DFT results

Calculations on trigonal Tl2TiF6 in P-3m1, trigonal with derived from a calculation of effective masses (r2SCAN on HSE06's structure, without spin-orbit coupling) yield a ratio of the heavier carrier's mean mass to the lighter one's in r2SCAN of 9.61. Calculations on NaLuS2 in R-3m with derived from a calculation of effective masses (r2SCAN on HSE06's structure, without spin-orbit coupling) yield a ratio of the heavier carrier's mean mass to the lighter one's in r2SCAN of 1.58. Calculations on orthorhombic TlF in Pbcm, orthorhombic with derived from a calculation of effective masses (r2SCAN on HSE06's structure, without spin-orbit coupling) yield a ratio of the heavier carrier's mean mass to the lighter one's in r2SCAN of 6.54. Calculations on cubic perovskite TlCdF3 with derived from a calculation of effective masses (r2SCAN on HSE06's structure, without spin-orbit coupling) yield a ratio of the heavier carrier's mean mass to the lighter one's in r2SCAN of 1.77. With derived from a calculation of effective masses (r2SCAN on HSE06+D3's structure, without spin-orbit coupling), we obtain for rhombohedral AlI3 in R-3, rhombohedral a ratio of the heavier carrier's mean mass to the lighter one's in r2SCAN of 1.64. Calculations on rhombohedral CsGeF3 in R3m, rhombohedral with derived from a calculation of effective masses (r2SCAN on HSE06's structure, without spin-orbit coupling) yield a ratio of the heavier carrier's mean mass to the lighter one's in r2SCAN of 1.39.